Computed values

With WC, we obtain for a neutral Sn-on-Zn antisite in MgZnSn2O6 (space group R3) (40-atom cell, from the pure elements) (remark: doubtful: it includes the strain energy of another functional's geometry) an energy of formation of 1.59 eV.
Calculations on a neutral Cu vacancy (site 3 of 3) in AuCuSn2 (space group R3) (24-atom cell, from the pure elements) with revPBE (remark: doubtful: it includes the strain energy of another functional's geometry) yield an energy of formation of 0.09 eV.
Calculations on a neutral molybdenum monovacancy (V_Mo) in MoSi6W2 (space group C222) (36-atom supercell, referenced to the pure elements) with revPBE (remark: doubtful: it includes the strain energy of another functional's geometry) yield an energy of formation of 2.54 eV.
With MACE-MPA-0 (machine-learned potential), we obtain for a neutral Ti vacancy (next to 3 C and 3 N) in Hf3Ti3C2N4 (space group Cm) (36-atom cell, from the pure elements) an energy of formation of 4.57 eV.